Crystal; Space group; System; Functional; Remark; Result
hexagonal Ru (ruthenium); No. 194; iodine atoms randomly occupying ruthenium lattice sites, 3.1 defects per 100 lattice sites, static lattice, directionally averaged; PBEsol + Kubo-Greenwood; -; "residual resistivity ρ0 31.1 μΩ-cm; ρ_res/c (c = defect concentration) 10 μΩ cm per % of sites"
fluorinated α-Al2O3(0001), θ(F) = 10.2 nm⁻²; -; ligand transfer F* + TiCl4 → Cl* + TiFCl3, which hands Cl to a top Al atom (originally bonded to 2 O and 2 F), periodic surface cell, 1.37 nm² in area; ωB97M-V//r2SCAN+rVV10; "not checked against measurements; the starting site has a lower form"; "most strongly bound state energy found, relative to the isolated reactants -1.14 eV; reaction energy from the strongest-bound state located to the separated products 1.07 eV"